DFT results

We ran r²SCAN+U on RhFeO4 (space group P21/c, no. 14) and found that its number of electrons in occupied 3d states per Fe atom is 5.6, its centre of gravity of the occupied Fe 3d states with respect to the Fermi energy is -6.30 eV, its number of electrons in occupied 4d states per Rh atom is 6.8, its centre of gravity of the occupied Rh 4d states with respect to the Fermi energy is -3.82 eV, its number of electrons in occupied 2p states per O atom is 4.9 and its centre of gravity of the occupied O 2p states with respect to the Fermi energy is -3.65 eV. We ran r²SCAN+U on Co3PbCs2F12 (space group P-1, no. 2) and found that its number of electrons in occupied 3d states per Co atom is 6.8, its barycentre of the filled part of the Co 3d band referenced to the valence band edge Ev is -4.85 eV, its number of electrons in occupied 2p states per F atom is 5.7 and its barycentre of the filled part of the F 2p band referenced to the valence band edge Ev is -4.04 eV. When C13H18BrNO2S (space group P-1, no. 2) is calculated with r²SCAN+rVV10, the number of electrons in occupied 2p states per N atom is 3.9, the barycentre of the filled part of the N 2p band referenced to the valence band edge Ev is -4.39 eV, the number of electrons in occupied 3p states per S atom is 1.5, the barycentre of the filled part of the S 3p band referenced to the valence band edge Ev is -6.88 eV, the number of electrons in occupied 4p states per Br atom is 5.1 and the barycentre of the filled part of the Br 4p band referenced to the valence band edge Ev is -1.17 eV. We ran DFT-r2SCAN on In7Pt2Y (space group I4/mmm, no. 139) and found that its number of electrons in occupied 4d states per Y atom is 2.3, its centre of gravity of the occupied Y 4d states with respect to the Fermi energy is -1.89 eV, its number of electrons in occupied 5d states per Pt atom is 9.1, its centre of gravity of the occupied Pt 5d states with respect to the Fermi energy is -3.43 eV, its number of electrons in occupied 5s states per In atom is 1.1 and its centre of gravity of the occupied In 5s states with respect to the Fermi energy is -5.54 eV. When Pd2La2SiP (space group P-6m2, no. 187) is calculated with DFT-r2SCAN, the number of electrons in occupied 5d states per La atom is 1.9, the centre of gravity of the occupied La 5d states with respect to the Fermi energy is -2.52 eV, the number of electrons in occupied 4f states per La atom is 0.2, the centre of gravity of the occupied La 4f states with respect to the Fermi energy is -1.71 eV, the number of electrons in occupied 4d states per Pd atom is 9.2 and the centre of gravity of the occupied Pd 4d states with respect to the Fermi energy is -3.37 eV. When W6PCl17 (space group C2, no. 5) is calculated with r²SCAN+U+rVV10, the number of electrons in occupied 5d states per W atom is 4.5, the barycentre of the filled part of the W 5d band referenced to the valence band edge Ev is -3.47 eV, the number of electrons in occupied 3p states per P atom is 3.7, the barycentre of the filled part of the P 3p band referenced to the valence band edge Ev is -4.00 eV, the number of electrons in occupied 3p states per Cl atom is 5.3 and the barycentre of the filled part of the Cl 3p band referenced to the valence band edge Ev is -3.29 eV. When Sn2Pd5Mn3 (space group R-3m, no. 166) is calculated with DFT-r2SCAN, the number of electrons in occupied 5p states per Sn atom is 3.1 and the centre of gravity of the occupied Sn 5p states with respect to the Fermi energy is -3.84 eV. We ran DFT-r2SCAN on La4Co2Sn5 (space group C2/m) and found that its number of electrons in occupied 5s states per Sn atom is 1.4, its centre of gravity of the occupied Sn 5s states with respect to the Fermi energy is -7.46 eV, its number of electrons in occupied 5p states per Sn atom is 2.8 and its centre of gravity of the occupied Sn 5p states with respect to the Fermi energy is -2.33 eV. We ran r²SCAN+rVV10 on AlLa3Te6 (space group Cmc21, no. 36) and found that its number of electrons in occupied 5p states per Te atom is 4.5 and its barycentre of the filled part of the Te 5p band referenced to the valence band edge Ev is -1.78 eV. We ran DFT-r2SCAN on RhScBa3O6 (space group R-3c, no. 167) and found that its number of electrons in occupied 5p states per Ba atom is 5.8, its barycentre of the filled part of the Ba 5p band referenced to the valence band edge Ev is -11.78 eV, its number of electrons in occupied 3d states per Sc atom is 1.2, its barycentre of the filled part of the Sc 3d band referenced to the valence band edge Ev is -3.14 eV, its number of electrons in occupied 4d states per Rh atom is 7.3 and its barycentre of the filled part of the Rh 4d band referenced to the valence band edge Ev is -2.24 eV. When Ni4CBi2 (space group I4/mmm) is calculated with DFT-r2SCAN, the number of electrons in occupied 6p states per Bi atom is 3.3 and the centre of gravity of the occupied Bi 6p states with respect to the Fermi energy is -3.74 eV. When Mn2Fe3WP6O24 (space group R3, no. 146) is calculated with r²SCAN+U, the number of electrons in occupied 3p states per P atom is 1.0, the barycentre of the filled part of the P 3p band referenced to the valence band edge Ev is -6.15 eV, the number of electrons in occupied 2p states per O atom is 5.1 and the barycentre of the filled part of the O 2p band referenced to the valence band edge Ev is -3.99 eV.